Simulation summary

Calculations on Si0.5Ge0.5(100)-(2×1) with one H per dimer atom, after substituting I for 1.6 H per nm² (1.23 nm^2 surface supercell) with r²SCAN+rVV10 (remark: from a provisional projection; one random arrangement of the alloy) yield a mean I-Ge ICOHP (added I bonded to 1 Ge) of -4.89 eV and a mean I-Ge bond order ICOBI (added I bonded to 1 Ge) of 0.91.